Calculated properties

C4 Ga1 Ti8 (C2/m), tantalum on the titanium site (Ta_Ti) (site 2 of 2), 1 in every 16 substituted by DFT (r2SCAN) => mean density of states in a window of roughly ±0.4 eV centred on EF 0.535 states/eV per atom
CaNiPt3O8 (R-3m), neutral O vacancy (next to 1 Ni and 2 Pt), 26-atom cell by DFT (PBEsol) => total magnetic moment per cell 4 μ_B, maximum local spin moment 1.580 μ_B
Pd1 S8 Ti4 (I-4m2), (110) facet, slab thickness = 9.9 Å by MACE-MPA-0 (machine-learned potential) => surface energy 0.27 J/m²
YFe4Ge2 (P42/mnm), (100) surface, 10.7 Å film by hybrid DFT (HSE06) => computed energy band gap 0.00 eV
elemental gallium-III (I4/mmm), (110) facet, slab thickness = 10.0 Å by hybrid DFT (HSE06) (remark: doubtful) => mean density of states in a window of roughly ±0.2 eV centred on EF 0.438 states/eV per atom
Fe1 Pt2 Ta1 (I4/mmm), neutral tantalum-on-platinum antisite defect (Ta_Pt), supercell size: 36 atoms by DFT (r2SCAN) => mean density of states in a window of roughly ±0.4 eV centred on EF 0.543 states/eV per atom, spin polarization P close to the Fermi level -25.35 %, total magnetic moment per cell 23.27 μ_B, maximum local spin moment 2.943 μ_B
Ti3NiS6 (R-3), (11-20) surface, 8.6 Å film by DFT (PBEsol) => mean density of states in a window of roughly ±0.2 eV centred on EF 0.396 states/eV per atom
Ti2GeO6 (C222) by rigid-ion Morse (force field) (remark: doubtful: the cell and its end members may not have kept one structure) => E_mix (ref. TiO2 and GeO2, both P6222) 0.876 meV per atom